Simulation summary

1. amorphous SiO2 film on amorphous InGaZnO4, In atom (bonded to 5 O at 2.09 to 2.20 Å; 0.9 Å into the amorphous InGaZnO4 from the interface) in a stack: DFT-HSE06 (remark: one small model of the interface) ground-state IAO charge of In 1.26 e